Simulation summary

| crystal | symmetry | system | method | aluminum-27 nuclear quadrupole coupling eQV_zz/h [MHz] | integrated spin magnetization in the atom's Voronoi volume [electrons] |
|---|---|---|---|---|---|
| wurtzite AlN | P63mc | Fe on Al's site, charge 0, spin 5/2, about C3v symmetry, nucleus: Al with 4 N at 1.88 to 1.90 Å, 3.09 Å from the atom with the most spin, mean of 3 alike | PBEsol on HSE06 geometries | 1.75 | 0.013 |